{"compound": "a-TiO2 with an OH site density of 4.1 sites/nm²", "system": "reaction C5H13O2Si* + H* → C3H8 + C2H6O2Si* at a full inhibitor layer of trimethoxy(propyl)silane (bound by Si(nPr)(OMe)3 + H* → SiC5H13O2* + CH4O; 2.0 per nm²), 1.46 nm² surface unit cell", "method": "ωB97M-V//r2SCAN+rVV10", "remark": "r2SCAN+rVV10 missed its lab check on layers' densities and losses; one patch of a glass that a learned potential made; other bonds change too", "reaction energy (to the adsorbed products) [eV]": 0.09, "reaction energy (to the separated products) [eV]": 0.42, "desorption energy of the gaseous product [eV]": 0.33}
{"compound": "regular Ga–O bond near the interface between amorphous InGaZnO4 and amorphous HfO2 on top of it", "system": "1.4 Å into the amorphous InGaZnO4 from interface 1, total charge 0, reaction: among the atoms of Ga-O + HF, a step that breaks Ga-O, In-O, In-O, In-O, In-F, In-O, In-O, Zn-O, Zn-O, O-Hf, O-Hf and Hf-O and forms Ga-F, Ga-O, Ga-O, Ga-O, In-O, In-O, In-O, In-O, Zn-O, O-Hf, Hf-O, Hf-O and Hf-H", "method": "RPBE", "remark": "one path at one site in one model; may include a change elsewhere in the stack; not checked against measurements", "reaction energy (final less initial state) [eV]": 1.07}
{"compound": "splitting of chemisorbed SiHCH3 into adsorbed SiCH3 and a hydrogen adatom on Si-terminated C54-type TiSi2(111)", "method": "harmonic transition-state theory on optB88-vdW//rev-vdW-DF2", "remark": "the same calculation in rev-vdW-DF2 missed its lab check on barriers", "log10 of the forward rate constant in s⁻¹ (200 °C)": 8.3, "log10 of the forward rate constant in s⁻¹ (300 °C)": 9.1, "log10 of the forward rate constant in s⁻¹ (400 °C)": 9.6, "log10 of the backward rate constant in s⁻¹ (300 °C, per site at unit coverages)": 9.4}
{"compound": "dissociative electron ionisation of an isolated SeO2F2 molecule giving neutral SeO2F, F⁺ and 2 outgoing electrons", "method": "CCSD(T)//ωB97X-D3(BJ)", "remark": "not checked against measurements", "thermochemical threshold energy at 0 K [eV]": 20.83}
{"compound": "amorphous InGaZnO4 of low density (5.24 g/cm³)", "system": "In atom (neighbours O at 2.09, 2.10, 2.10, 2.14 and 2.23 Å; nearest metal Zn at 2.93 Å; 3.35 Å from the defect) at interstitial H (charge 0; as H on metal; nearest metals Zn at 1.8 Å, Ga at 3.1 Å, Zn at 3.2 Å, In at 3.2 Å and In at 3.3 Å)", "method": "r2SCAN meta-GGA", "remark": "a learned potential made the glass; this method's Ga and In couplings were 30 to 70% too small in two measured radicals; the isotropic part lacks core polarization; this form is never the stable one in HSE06", "isotropic ¹¹⁵In hyperfine coupling [MHz]": -16.1, "principal ¹¹⁵In hyperfine value (smallest in size) [MHz]": -15.9, "principal ¹¹⁵In hyperfine value (middle in size) [MHz]": -16.0, "principal ¹¹⁵In hyperfine value (largest in size) [MHz]": -16.5}
{"compound": "Si dangling bond (backed by two Ge and one Si) with added H near the interface of HfO2/SiO2 on Si0.75Ge0.25(001) strained to Si", "system": "in Si0.75Ge0.25, 0.6 Å from interface 4 (lower (001) face of Si0.75Ge0.25, against SiO2)", "method": "HISS", "remark": "one site in one model; a lower structure may be missing; the same calculation in HSE06 missed its lab check", "binding energy (positive if bound) relative to a free H atom (charge 0 before and after) [eV]": 3.40, "binding energy (positive if bound) relative to a free H atom (Fermi level at the VBM of Si0.75Ge0.25) [eV]": 3.40, "binding energy (positive if bound) relative to a free H atom (Fermi level at mid-gap of Si0.75Ge0.25) [eV]": 3.40, "binding energy (positive if bound) relative to a free H atom (Fermi level at the CBM of Si0.75Ge0.25) [eV]": 3.03}
{"compound": "MeOH adsorbed on α-cristobalite SiO2(101) with 2.4 OSiMe3 and 2.4 OH per nm²", "system": "coverage 0.61 per nm², intact", "method": "r2SCAN+rVV10", "remark": "not checked against measurements; one of several forms of this termination", "adsorption energy (negative if bound) [eV]": -0.77}
{"compound": "pristine TiN(100)", "system": "reaction Mo(MeCp)(CO)2(NO) → O* + C8H7MoNO2* (Mo(MeCp)(CO)2(NO) = dicarbonyl(methylcyclopentadienyl)(nitrosyl)molybdenum) at a full inhibitor layer of acetylacetone (enol) (bound by Hacac → C5H7O2* + ½ H2; 3.4 per nm²), less one molecule per cell,, 1.78 nm² surface unit cell", "method": "r2SCAN+rVV10", "remark": "not checked against measurements; the top may be a constrained point on the way into the layer", "transition-state energy (relative to the separated reactants) [eV]": -0.12, "shift of the transition-state energy by the inhibitor (inhibited less uninhibited surface, each at its best site) [eV]": 2.39}